When the tellurium–aluminum complex (Te_{Si}–Al_{Si}) in diamond cubic elemental silicon (Fd-3m) (charge 0, spin 1/2, about C3v symmetry, nucleus: Si with 4 Si at 2.35 to 2.36 Å, 5.77 Å from the atom with the most spin, mean of 3 alike) is calculated with DFT-HSE06 (remark: the cell is far too small for this state; the isotropic part lacks core polarization), the weakest principal silicon-29 hyperfine coupling is -21.5 MHz, the ²⁹Si A-tensor principal component of second-largest magnitude is -21.6 MHz and the largest-magnitude principal value of the ²⁹Si hyperfine tensor is -22.1 MHz.
We ran r2SCAN+rVV10 on a C atom (in C2H6In; bonded to 3 H and In; one of 2 alike) of the adsorbed product of the step InMe3 → InMe2* + Me* on pristine platinum (111) substrate (at a coverage of 0.94/nm²) (remark: the program warned about the relaxation's electronic state; the product may have lower forms) and found that its r(C-H) is 1.09 Å, its r(C-In) is 2.18 Å and its vertical position with respect to the top non-H surface atom prior to adsorption is 3.4 Å.